Simulation summary

## Ag3In (100) surface (space group I4/mmm, tetragonal), 8.3 Å thick film
v2-sregTM results
electron work function: 4.33 eV

## La3Pt2NiSn3 (10-10) surface (space group P-62m, hexagonal), 6.6 Å thick film
HSE06 results
electron work function: 2.68 eV

## RbK2PtO4 (100) surface (space group I-4m2, tetragonal), 15.8 Å thick film
BEEF-vdW results
electron work function: 4.79 eV

## YAu3Ga2 (110) surface (space group C2/m, monoclinic), 8.5 Å thick film
mBEEF results
electron work function: 4.08 eV

## HfNi6Ge6 (10-11) surface (space group P6/mmm, hexagonal), 3.8 Å thick film
vdW-DF-cx results
electron work function: 4.58 eV

## NiAuSn4 (space group P4/mmm), (101) surface, 14.9 Å film
BEEF-vdW results
electron work function: 4.37 eV

## Ni6In2N (111) surface (space group Fm-3m, cubic), 8.7 Å thick film
r2SCAN+rVV10 results
electron work function: 4.89 eV

## La3In2 (010) surface (space group Immm, orthorhombic), 3.7 Å thick film
HSE06 results
electron work function: 3.81 eV